- α-Al2O3, Bi dopant on an Al site, charge +2, atom: Al with 6 O at 1.81 to 2.08 Å, 2.9 Å from the defect: r²SCAN ΔSCF (remark: such values missed their lab check, which had only other elements) ΔBE(Al 2p) vs. defect-free bulk 1.10 eV, initial-state contribution to the Al 2p core-level shift relative to the perfect crystal 1.13 eV, screening contribution to the Al 2p binding-energy shift with respect to the pristine crystal -0.03 eV